First-principles data

Q: What does r²SCAN give for an O atom (bonded to 3 In; 3.83 Å from the defect) at an O vacancy (charge +2; the missing O was bonded to 1 In, 1 Ga and 2 Zn; nearest metals Zn at 1.9 Å, Ga at 2.4 Å, Zn at 2.5 Å, In at 2.6 Å and Ga at 3.4 Å) in amorphous InGaZnO4 (remark: not checked against measurements; a learned potential made the glass; includes a lasting rearrangement of the glass; without the cell's charged background, about 0.2 eV higher per unit of positive charge; with the core hole its sign may differ)?
A: The O 1s binding energy shift in the initial-state approximation, relative to the O mean in the pristine film is 0.55 eV and the initial-state ΔBE(O 1s) vs. the same atom without the defect is 0.42 eV.